C15 LaPt2 in Fd-3m
functional: r²SCAN
bulk modulus: 156 GPa